Computed values

[r2SCAN, from the Fermi surface] Ge2 W1 [I4/mmm, No. 139]: mean plasma frequency = 2.91 eV
[r2SCAN, from the Fermi surface] Al3 Ga1 Zn2 [P-3m1, No. 164]: mean plasma frequency = 10.05 eV
[r2SCAN, from the Fermi surface] C1 Pb2 S2 Ta2 [R-3m, No. 166]: mean plasma frequency = 4.99 eV
[r2SCAN, from the Fermi surface] Na3 O12 Sr1 Ta4 [Im-3, No. 204]: mean plasma frequency = 2.92 eV
[r2SCAN+rVV10, from the Fermi surface] rock-salt LuBi [Fm-3m, No. 225]: mean plasma frequency = 2.37 eV
[r2SCAN, from the Fermi surface] K1 O12 Sr3 Ta2 Ti2 [P4/mmm, No. 123]: mean plasma frequency = 2.50 eV
[r2SCAN, from the Fermi surface] Bi1 Cu2 Y5 [I4/mcm, No. 140]: mean plasma frequency = 2.10 eV
[r2SCAN+rVV10, from the Fermi surface] KBa3Hf2Nb2O12 [P4/mmm]: mean plasma frequency = 2.07 eV